Computed values

Within r2SCAN, L12 LaPd3 (Pm-3m) is found to have a lowest Γ-point phonon frequency excluding acoustic modes (imaginary reported as negative) of 94.24 cm⁻¹, a λ_e-ph of 0.123 and an electronic mean free path ℓ at 300 K of 25.99 nm.
Nb3VN4 (P-6m2, hexagonal) was studied in PET-OMAD-S (machine-learned potential), where its cell volume per atom equals 10 Å³ per atom.